Q: What does r2SCAN meta-GGA give for Np2O2Se (#164)?
A: The formation energy from the elements is -3.07 eV per atom.